DFT results

r2SCAN predicts that Zn3AuNi2Zr2Hf [No. 38] has an interband ε2 (3 eV) of 14 and an interband ε2 (5 eV) of 7.9.